compound & symmetry & case & method & result \\
\hline
AgPN₂ & No. 122 & at 16 GPa & DFT-r2SCAN & theoretical band gap 2.64 eV \\
CuPtMo₂ & No. 25 & - & HSE12s & theoretical band gap 0.00 eV \\
CdMgS₂ & No. 160 & at 1.5 GPa & PET-MAD-S 1.6+D3(BJ) (machine-learned potential) & mean lattice thermal conductivity at 300 K 11.11 W/(m K); lattice thermal conductivity across the c axis at 300 K 12.52 W/(m K); lattice thermal conductivity along the c axis at 300 K 8.295 W/(m K); mean lattice thermal conductivity at 300 K with a single isotope of each element 11.48 W/(m K) \\
Rb4HgP2 & R-3m & - & GW (G0W0@r2SCAN) & theoretical smallest direct gap 1.860 eV \\
CaKClBr₂ & No. 63 & - & optB86b-vdW & volume 30.0 Å³ per atom \\
Ga3AlP2As2 & R3m & +3% biaxial strain in the (11-20) plane & GFN1-xTB (tight binding) & energy relative to the unstrained cell 15.81 meV/atom; mean in-plane stress, positive in tension 3.585 GPa \\
LiAl2TaO6 & Pnnm & - & HSE06+BSE & binding energy of the lowest direct exciton 1.095 eV; energy of the lowest bright exciton 4.820 eV; refractive index at 589 nm with excitons 2.047 \\
Ti₆BSb₂ & No. 189 & - & MACE-MPA-0 (machine-learned potential) & elastic constant C44 87.06 GPa; Poisson's ratio (Hill average) 0.309; longitudinal speed of sound in a polycrystal 6.163 km/s; transverse speed of sound in a polycrystal 3.237 km/s; elastic Debye temperature 422.0 K \\
C₄F₁₂P₂ & No. 2 & - & HSE06+D3(BJ) & bulk modulus 6 GPa \\
SnHfS₄ & No. 156 & +1.5% strain applied along the [11̄00] axis & r2SCAN+D3(BJ) & lowest optical phonon at the zone centre (negative if imaginary) 21.72 cm⁻¹ \\
ZnMgNa₂As₂ & No. 115 & - & MS2 & mean electron mass 0.10 electron masses \\
BaO₃ & No. 41 & at 2.5 GPa & DFT-r2SCAN & lattice constant a 5.713 Å; lattice constant b 7.235 Å; lattice constant c 6.203 Å; density 4.801 g/cm³; mean distance to the nearest neighbour 1.749 Å; shortest distance from Ba to its first shell of neighbours 2.667 Å \\